r2SCAN gives AlCZr2 (R-3m, rhombohedral) a minimum optical phonon frequency ω_min at the Γ point (imaginary modes negative) of 174.2 cm-1.
MACE-MPA-0 (machine-learned potential) predicts that GeP4SnZn2 (I-4, tetragonal) has a minimum optical phonon frequency ω_min at the Γ point (imaginary modes negative) of 92.36 cm-1.
r2SCAN gives AlBi4In3 (Pm, monoclinic) a minimum optical phonon frequency ω_min at the Γ point (imaginary modes negative) of 19.57 cm-1.
rVV10 predicts that S2Se4Ti2Zr (C2/m, monoclinic) has a minimum optical phonon frequency ω_min at the Γ point (imaginary modes negative) of 57.90 cm-1.
PBEsol gives Hg6SeTe5 (P-4m2, tetragonal) a minimum optical phonon frequency ω_min at the Γ point (imaginary modes negative) of 17.02 cm-1, a direction-averaged lattice contribution to the thermal conductivity at room temperature of 0.990 W/mK, a phonon thermal conductivity perpendicular to the c-axis at room temperature of 1.026 W/mK and a directionally averaged lattice thermal conductivity at room temperature without isotope scattering of 0.992 W/mK.
PET-OMAD-S (machine-learned potential) gives Cu2Hg2MgSr (P-3m1, trigonal) a minimum optical phonon frequency ω_min at the Γ point (imaginary modes negative) of 49.08 cm-1.
rVV10 predicts that Se8Te3W (R-3m, rhombohedral) (external pressure of 2 GPa) has a minimum optical phonon frequency ω_min at the Γ point (imaginary modes negative) of 44.55 cm-1.
r2SCAN gives SrNiGe3 (I4mm) a minimum optical phonon frequency ω_min at the Γ point (imaginary modes negative) of 111.8 cm-1.
r2SCAN gives Co2InY2 (Immm, orthorhombic) (fixed Y2Ir2In cell) a minimum optical phonon frequency ω_min at the Γ point (imaginary modes negative) of 110.1 cm-1.
rVV10 predicts that MoS8TiW2 (Pmm2, orthorhombic) has a minimum optical phonon frequency ω_min at the Γ point (imaginary modes negative) of 24.29 cm-1.
HSE06 gives Ag2CoCu (P4/mmm, tetragonal) a minimum optical phonon frequency ω_min at the Γ point (imaginary modes negative) of 77.75 cm-1.
SevenNet-0+D3(BJ) (machine-learned potential) predicts that RbScSbH (P3m1) has a minimum optical phonon frequency ω_min at the Γ point (imaginary modes negative) of 62.93 cm-1.
PBEsol gives Al2In (C2/m, monoclinic) a minimum optical phonon frequency ω_min at the Γ point (imaginary modes negative) of 41.29 cm-1.
r2SCAN gives CaSiF6 (calcium fluosilicate) (Fm-3m, cubic) (fixed CaTiF6 cell) a minimum optical phonon frequency ω_min at the Γ point (imaginary modes negative) of 88.85 cm-1, an average electronic part of the relative permittivity of 1.716, an orientationally averaged refractive index in the long-wavelength limit of 1.310 and a birefringence n∥ − n⊥ relative to the optic axis of 0.000.
GAM predicts that CaS3 (calcium trisulfide) (Aea2, orthorhombic) (biaxially strained by -2.25% in the (001) plane, cell otherwise fixed) has a minimum optical phonon frequency ω_min at the Γ point (imaginary modes negative) of 23.73 cm-1, an average electronic part of the relative permittivity of 5.178 and an orientationally averaged refractive index in the long-wavelength limit of 2.275.
LDA predicts that elemental silicon-III (external pressure of 4 GPa) has a minimum optical phonon frequency ω_min at the Γ point (imaginary modes negative) of 138.4 cm-1.
MACE-MPA-0 (machine-learned potential) gives CuMoPtTa (Pmmm, orthorhombic) a minimum optical phonon frequency ω_min at the Γ point (imaginary modes negative) of 90.56 cm-1.
PET-OMat-S (machine-learned potential) gives Cd5HgSe4Te2 (P3m1, trigonal) a minimum optical phonon frequency ω_min at the Γ point (imaginary modes negative) of 18.37 cm-1, a direction-averaged lattice contribution to the thermal conductivity at room temperature of 1.846 W/mK, a phonon thermal conductivity perpendicular to the c-axis at room temperature of 1.879 W/mK, a phonon thermal conductivity along the c-axis at room temperature of 1.781 W/mK and a directionally averaged lattice thermal conductivity at room temperature without isotope scattering of 1.864 W/mK.
PBEsol predicts that In2Te (Cmcm, orthorhombic) has a minimum optical phonon frequency ω_min at the Γ point (imaginary modes negative) of 16.56 cm-1.
MACE-MPA-0 (machine-learned potential) gives Al8CuPt3 (Pm-3m, cubic) a minimum optical phonon frequency ω_min at the Γ point (imaginary modes negative) of 97.83 cm-1.
r2SCAN+D3(BJ) gives trigonal Se (P3121) (-1% biaxial strain in the (10-10) plane) a minimum optical phonon frequency ω_min at the Γ point (imaginary modes negative) of 108.1 cm-1, a direction-averaged lattice contribution to the thermal conductivity at room temperature of 1.936 W/mK, a phonon thermal conductivity perpendicular to the c-axis at room temperature of 0.809 W/mK, a phonon thermal conductivity along the c-axis at room temperature of 4.189 W/mK and a directionally averaged lattice thermal conductivity at room temperature without isotope scattering of 1.969 W/mK. Experiment gives unstrained Se (gray (trigonal), P3121) a thermal conductivity of 1.37 W/(m K) (in the basal plane, 273 K). Experiment gives unstrained Se (gray, P3121) a thermal conductivity of 4.52 W/(m K) (along c, 300 K). Experiment gives unstrained Se (hexagonal, P3121) a thermal conductivity of 2.1 W/(m K) (polycrystal, 298 K).
PBEsol gives Mn4NbTi (F-43m, cubic) a minimum optical phonon frequency ω_min at the Γ point (imaginary modes negative) of 157.9 cm-1.
rVV10 predicts that AuCl6Hf (P-1, triclinic) has a minimum optical phonon frequency ω_min at the Γ point (imaginary modes negative) of 56.82 cm-1.
r2SCAN predicts that Ag3Cu2 (C2/m, monoclinic) has a minimum optical phonon frequency ω_min at the Γ point (imaginary modes negative) of 89.57 cm-1.